{"formula": "CrTiC₂", "sg": "P6₃/mmc, No. 194", "case": "(0001) surface, half a plane of Cr termination above C", "xc": "r²SCAN", "work function [eV]": 3.88}
{"formula": "CaB3O3(OH)5·H2O", "sg": "P-1", "case": "(010) surface, ending in H (out of O2H) over H, 2 O (out of O2H) and H, from the bulk band edges", "xc": "HSE", "electron affinity [eV]": -0.41}
{"formula": "ordered Mg₀.₅Cd₀.₅Te", "sg": "I4̄2d, No. 122", "case": "vanadium at the Mg position", "xc": "r²SCAN+rVV10 with HSE06 band edges", "unpaired electrons (charge +1)": 2, "unpaired electrons (charge 0)": 3}
{"formula": "tilasite (CaMgAsO₄F)", "case": "point defect Mn_Mg", "xc": "r²SCAN with HSE06 band edges", "transition level above valence band (+2/+1) [eV]": 1.84, "transition level below conduction band (+2/+1) [eV]": 4.47, "transition level above valence band (+1/0) [eV]": 3.10, "transition level below conduction band (+1/0) [eV]": 3.21}
{"formula": "Ta9VO25", "sg": "I-4", "case": "N on O's site, site 8g at 0.06 0.43 0.49", "xc": "r²SCAN with HSE06 band edges", "remark": "further charges may be stable", "emission width at 300 K (electron capture at charge 0) [eV]": 0.72}
{"formula": "Nb₄O₅", "sg": "P4₂/nmc, No. 137", "case": "(201) surface, 2 O termination above O, 2 O and Nb", "xc": "r²SCAN", "tensile surface stress averaged over directions [N/m]": 2.4}
{"formula": "IrBiSr₂O₆", "sg": "R3̄, No. 148", "case": "(0001) surface, half a plane of Bi termination above Sr", "xc": "r²SCAN", "surface energy [J/m²]": 0.64}
{"formula": "IGZO", "sg": "P2/m, No. 10", "case": "Sn_In–Hf_In complex, alloy with ordered site occupancy", "xc": "HSE", "net spin moment (charge +2) [μB]": 0}